4H-ZnS, initial space group P63mc, form 2
functional: LDA
remark: doubtful: it includes the strain energy of another functional's geometry
energy relative to the P63mc (form 1) structure: 1.08 meV/atom

3C-SiC [F-43m]
functional: PBE
remark: doubtful: it includes the strain energy of another functional's geometry
energy relative to the P63mc (form 1) structure: 0.68 meV/atom